DFT results

TaAl in R-3m, No. 166 by DFT-PBE → DOS near E$_{F}$ (about ±0.2 eV) 0.641 states/eV per atom, average electron speed at the Fermi level 4.751 10⁵ m/s
Zr$_{2}$NbN$_{3}$(10-10) slab in P-3m1, No. 164, 5.5 Å thick by DFT-PBEsol → DOS near E$_{F}$ (about ±0.2 eV) 0.657 states/eV per atom
BaCu$_{2}$As$_{2}$(100) slab in I4/mmm, No. 139, 6.3 Å thick by DFT-PBEsol → DOS near E$_{F}$ (about ±0.2 eV) 0.539 states/eV per atom
ordered W$_{0.8}$Mo$_{0.2}$(0001) slab in R-3m, No. 166, 18.2 Å thick by DFT-r2SCAN → DOS near E$_{F}$ (about ±0.2 eV) 0.444 states/eV per atom
hafnium digermanide(001) slab in Cmcm, No. 63, 3.8 Å thick by vdW-DF (remark: doubtful) → DOS near E$_{F}$ (about ±0.2 eV) 0.778 states/eV per atom
hcp osmium(10-10) slab, 14.2 Å thick by PBEsol+SOC → DOS near E$_{F}$ (about ±0.2 eV) 0.891 states/eV per atom
CoPtGeSi in Pmn2$_{1}$, No. 31 by DFT-PBEsol → DOS near E$_{F}$ (about ±0.2 eV) 0.222 states/eV per atom
L12 PdNi$_{3}$(111) slab in Pm-3m, No. 221, 6.3 Å thick by AM05 → DOS near E$_{F}$ (about ±0.2 eV) 2.076 states/eV per atom, spin polarization near E$_{F}$ -77.99 %, maximum spin magnetic moment on a single atom 0.778 μ_B
Zr2Fe in I4/mcm, (101) surface, 4.2 Å film by DFT-PBEsol → DOS near E$_{F}$ (about ±0.2 eV) 1.260 states/eV per atom
YCuAs$_{2}$(100) slab in P4/nmm, No. 129, 7.7 Å thick by DFT-PBEsol → DOS near E$_{F}$ (about ±0.2 eV) 0.342 states/eV per atom
TiHfCN(110) slab in P4/mmm, No. 123, 6.8 Å thick by DFT (LDA) → DOS near E$_{F}$ (about ±0.2 eV) 0.293 states/eV per atom
Ni2GaAs in Pmn21, (100) surface, 6.9 Å film by DFT-PBE → DOS near E$_{F}$ (about ±0.2 eV) 0.508 states/eV per atom
CuO in P42/mmc, (101) surface, 7.7 Å film by WC → DOS near E$_{F}$ (about ±0.2 eV) 0.711 states/eV per atom
Cu2GeSe4 in I-42m, (101) surface, 4.8 Å film by DFT-PBEsol → DOS near E$_{F}$ (about ±0.2 eV) 0.897 states/eV per atom
ordered TiSi$_{0.5}$Ge$_{1.5}$(100) slab in C2, No. 5, 6.5 Å thick by DFT-PBE → DOS near E$_{F}$ (about ±0.2 eV) 0.674 states/eV per atom
Fe$_{2}$CoNi in Pmmm, No. 47 by DFT-r2SCAN → DOS near E$_{F}$ (about ±0.2 eV) 0.795 states/eV per atom, average electron speed at the Fermi level 3.591 10⁵ m/s, spin polarization near E$_{F}$ -67.45 %, maximum spin magnetic moment on a single atom 2.805 μ_B
TiSnSe4 in P2/m by DFT-r2SCAN → DOS near E$_{F}$ (about ±0.2 eV) 0.269 states/eV per atom
AlB2-type tantalum diboride(11-20) slab, 6.2 Å thick by DFT-PBEsol → DOS near E$_{F}$ (about ±0.2 eV) 0.213 states/eV per atom
palladium monosilicide(001) slab in P2$_{1}$3, No. 198, 4.9 Å thick by DFT-PBEsol → DOS near E$_{F}$ (about ±0.2 eV) 0.293 states/eV per atom
WCrSi4 in Cmmm, (100) surface, 4.5 Å film by DFT-PBE (remark: doubtful) → DOS near E$_{F}$ (about ±0.2 eV) 0.841 states/eV per atom
TaMoSe$_{4}$ in Cm, No. 8, two-dimensional crystal, 1 ML by rVV10 → DOS near E$_{F}$ (about ±0.2 eV) 0.630 states/eV per atom
WMo in Imma, (010) surface, 4.4 Å film by DFT-PBEsol → DOS near E$_{F}$ (about ±0.2 eV) 1.017 states/eV per atom
TiNbGe2 in Cmmm by DFT-r2SCAN → DOS near E$_{F}$ (about ±0.2 eV) 0.466 states/eV per atom, average electron speed at the Fermi level 4.458 10⁵ m/s
W$_{2}$MoSi$_{6}$(110) slab in Fmmm, No. 69, 5.9 Å thick by DFT-PBE → DOS near E$_{F}$ (about ±0.2 eV) 0.548 states/eV per atom
Ni$_{2}$In$_{3}$(10-10) slab in P-3m1, No. 164, 3.8 Å thick by DFT-PBE → DOS near E$_{F}$ (about ±0.2 eV) 0.891 states/eV per atom
AuCuSn2 in Pnnm, (010) surface, 10.9 Å film by DFT-PBEsol (remark: doubtful) → DOS near E$_{F}$ (about ±0.2 eV) 0.426 states/eV per atom
Ge$_{7}$C(11-20) slab in P3m1, No. 156, 5.7 Å thick by DFT-PBEsol → DOS near E$_{F}$ (about ±0.2 eV) 0.210 states/eV per atom
molybdenum(110) slab in Im-3m, No. 229, 11.0 Å thick by DFT-PBEsol → DOS near E$_{F}$ (about ±0.2 eV) 0.810 states/eV per atom
Hf$_{2}$ZrS$_{5}$Te in Cm, No. 8, two-dimensional crystal, 2 layers thick by PBE+D3(BJ) (remark: doubtful) → DOS near E$_{F}$ (about ±0.2 eV) 0.104 states/eV per atom
TiVO4 in I-4m2 by DFT-PBE → DOS near E$_{F}$ (about ±0.2 eV) 0.553 states/eV per atom, spin polarization near E$_{F}$ 96.53 %, maximum spin magnetic moment on a single atom 0.973 μ_B
molybdenum mononitride in P6$_{3}$/mmc, No. 194 by r2SCAN+rVV10 → DOS near E$_{F}$ (about ±0.2 eV) 0.362 states/eV per atom
6R-tantalum disulfide by PBE+D3(BJ) → DOS near E$_{F}$ (about ±0.2 eV) 0.543 states/eV per atom